Calculated properties

The reaction O-H* + Mo(C6H6)2 → O-Mo(C6H6)(C6H6·H)* on amorphous Ta2O5 with 4.7 OH per nm² (1.27 nm² cell, gas at 10 Pa) was studied in transition-state theory on r2SCAN+rVV10 (remark: this method missed its lab check on sticking probabilities; a lower path may exist; a structure isn't fully relaxed; one patch of a glass that a learned potential made; the slab has a lower form), where its log10 of forward reaction events per site per second at 250 °C, disregarding the reverse reaction equals -1.4.

The reaction O-H* + Mo(C6H6)2 → O-Mo(C6H6)(C6H6·H)* on β-Si3N4(0001) with 6.0 × 10¹⁴ cm⁻² OH and 6.0 × 10¹⁴ cm⁻² NH (1.50 nm² supercell, gas pressure 10 Pa) was studied in transition-state theory on ωB97M-V//r2SCAN+rVV10 (remark: r2SCAN+rVV10 missed its lab check on sticking probabilities; a lower path may exist; a structure isn't fully relaxed; the slab has a lower form), where its log10 of forward reaction events per site per second at 250 °C, disregarding the reverse reaction equals -9.9.

The reaction O-H* + Mo(C6H6)2 → O-Mo(C6H6)(C6H6·H)* on methyl-terminated amorphous SiO2 with residual OH (2.8 Si-CH3 and 1.4 OH per nm²), a model of SiOCH (1.45 nm² supercell, gas pressure 10 Pa) was studied in transition-state theory on r2SCAN+rVV10 (remark: this method missed its lab check on sticking probabilities; a lower path may exist; a structure isn't fully relaxed; one patch of a glass that a learned potential made; the slab may have a lower form), where its log10 of forward reaction events per site per second at 250 °C, disregarding the reverse reaction equals -7.2.

The reaction pyridine → C5H5N(H)* (in which the surface's O-H bond parts, with what it took from the surface in brackets) on Mo native oxide, modeled as a-MoO3 with 4.1 OH/nm² (1.46 nm² supercell, gas pressure 10 Pa) was studied in transition-state theory on r2SCAN+rVV10 (remark: this method missed its lab check on sticking probabilities; no saddle was found; one patch of a glass that a learned potential made), where its log10 of forward reaction events per site per second at 250 °C, disregarding the reverse reaction equals 4.4.

The reaction O-H* + IiPr → O* and (IiPr·H)* (IiPr = 1,3-diisopropylimidazol-2-ylidene) on amorphous Al2O3 film surface with an areal OH density of 7.2/nm² (2.22 nm² supercell, gas pressure 10 Pa) was studied in transition-state theory on r2SCAN+rVV10 (remark: this method missed its lab check on sticking probabilities; no saddle was found; one patch of a glass that a learned potential made; the path is probably at a poor site; the slab has a lower form), where its log10 of forward reaction events per site per second at 250 °C, disregarding the reverse reaction equals 4.3.

The reaction MoOCl4 → MoOCl3* + Cl* at a full inhibitor layer of 3-hexyne (bound by hexyne → C6H9* + ½ H2; 3.3 per nm²) on clean molybdenum (110) surface (1.54 nm² supercell, gas pressure 10 Pa) was studied in transition-state theory on optB88-vdW//r2SCAN+rVV10 (remark: not checked against measurements; the adsorbed precursor is ionized, so this holds only at about one per cell; with estimated vibrations), where its log10 of forward reaction events per site per second at 400 °C, disregarding the reverse reaction equals 4.1.

The reaction AlMe3 → AlMe2* + Me* (AlMe3 = trimethylaluminium) at a full inhibitor layer of aniline (bound by aniline → C6H6N* + ½ H2; 2.0 per nm²) on clean tungsten (110) surface (1.48 nm² supercell, gas pressure 10 Pa) was studied in transition-state theory on r2SCAN+rVV10 (remark: not checked against measurements; with estimated vibrations), where its log10 of forward reaction events per site per second at 250 °C, disregarding the reverse reaction equals 4.4.

The reaction MoO2Cl2 → MoO2Cl* + Cl* on clean iridium (111) surface (1.02 nm² supercell, gas pressure 10 Pa) was studied in transition-state theory on r2SCAN+rVV10 (remark: this method missed its lab check on sticking probabilities; a higher saddle may lie on the way; the adsorbed molecule has a nearly broken bond), where its log10 of forward reaction events per site per second at 250 °C, disregarding the reverse reaction equals 4.2.

Within transition-state theory on r2SCAN+rVV10, the reaction Ru(tmm)(CO)3 → Ru(tmm)(CO)2* + CO* (Ru(tmm)(CO)3 = tricarbonyl(trimethylenemethane)ruthenium) at a full inhibitor layer of bis(dimethylamino)dimethylsilane (bound by SiMe2(NMe2)2 → SiC4H12N* + C2H6N*; 1.1 per nm²) on bare (100) face of TiN (1.78 nm² supercell, gas pressure 10 Pa) (remark: not checked against measurements; its electronic state is in doubt; no saddle was found; the products lie above the transition state; with estimated vibrations) is found to have a log10 of forward reaction events per site per second at 250 °C, disregarding the reverse reaction of -3.1.

The reaction Hf(MeCp)2Me(OMe) → Hf(MeCp)2(OMe)* + Me* (Hf(MeCp)2Me(OMe) = methoxo(methyl)bis(methylcyclopentadienyl)hafnium) at a full inhibitor layer of pyridine (bound by pyridine → C5H4N* + ½ H2; 4.7 per nm²), less one molecule per cell, on clean copper (111) surface (1.48 nm² supercell, gas pressure 10 Pa) was studied in transition-state theory on r2SCAN+rVV10 (remark: not checked against measurements; no saddle was found; the products lie above the transition state; with estimated vibrations), where its log10 of forward reaction events per site per second at 250 °C, disregarding the reverse reaction equals -5.1.

Within transition-state theory on optB88-vdW//r2SCAN+rVV10, the reaction BuPO3H2 → PC4H10O3* + H* (BuPO3H2 = butylphosphonic acid) on amorphous HfO2 with 6.7 OH per nm² (1.19 nm² cell, gas at 10 Pa) (remark: r2SCAN+rVV10 missed its lab check on sticking probabilities; no saddle was found; one patch of a glass that a learned potential made) is found to have a log10 of forward reaction events per site per second at 250 °C, disregarding the reverse reaction of 4.3.